Simulation summary

1. Mn<sub>2</sub>Fe<sub>3</sub> in Fmmm, (001) plane strained biaxially by -3.6%: DFT (PBEsol) net magnetic moment 1.48 μB/atom
2. Sr<sub>3</sub>HfMn<sub>2</sub>O<sub>9</sub> in P4mm, (001) plane strained biaxially by -1.5%: hybrid DFT (HSE06) net magnetic moment 0.00 μB/atom